Simulation summary

| Compound | Case | Theory | Remark | C 1s BE (vs. E_vac of the adsorbate-free surface, one-point calibration to experiment) [eV] |
|---|---|---|---|---|
| α-cristobalite SiO2(101) with 4.9 Q³ silanols/nm² | C atom (in C4H10GaO3; bonded to 2 H, C and Ga; one of 2 alike) of the adsorbed product of the step O-GaEt2* + O3 → O-GaEt(CH2CH2-OOOH)* (earlier: GaEt3 binds at O-H and loses Et as C2H6), adsorbate coverage of 0.61 per nm² | PBEsol ΔSCF on r2SCAN+rVV10 geometries | its lab check passed, but had no case like this; the product may have lower forms | 289.47 |
| hydroxylated monoclinic HfO2(-111), with 2.3 terminal OH, 2.3 bridging OH and 2.3 H2O per nm² | C atom (in C6H18N3Sn; bonded to 3 H and N; one of 6 alike) of the adsorbed product of the step O-H* + Sn(NMe2)4 → O-Sn(NMe2)3* + HNMe2, coverage 0.76 per nm² | PBEsol ΔSCF on r2SCAN+rVV10 geometries | its lab check passed, but had no case like this; the product may have lower forms | 289.80 |